{"formula": "AgLiSe", "sg": "P4/mmm, #123", "xc": "PET-OMAD-S (machine-learned potential)", "enthalpy of formation [eV/atom]": -0.39}
{"formula": "defect chalcopyrite CdAl2Te4", "xc": "MACE-MPA-0 (machine-learned potential)", "cell volume per atom [Å3/atom]": 34.1}